At the DFT (r2SCAN) level, Al3Sc in #221 (L12 structure, under a constant hydrostatic pressure of 4 GPa, in tension along [100], other stresses relaxed, stress and strain counted from the hydrostatic state) shows a length of the most stretched Al–Al bond at 0% tensile strain of 2.850 Å, a length of the most stretched Al–Al bond at 1% tensile strain of 2.861 Å, a length of the most stretched Al–Al bond at 2.5% tensile strain of 2.880 Å, a length of the most stretched Al–Al bond at 5% tensile strain of 2.911 Å, a length of the most stretched Al–Al bond at 7.5% tensile strain of 2.943 Å and a length of the most stretched Al–Al bond at 10% tensile strain of 2.976 Å.